DFT results

[PBEsol] CaAgNi4 [I-4m2]: bulk modulus = 138 GPa